Computed values

When Pr2Hf2O5S2 in I4/mmm is calculated with DFT (PBEsol), the net spin moment is 0.36 μ_B/atom.